Simulation summary

## Tl9HoTe6 in I4/m
DFT-HSE06 results
remark: 4f levels left out
calculated E_g (direct): 1.07 eV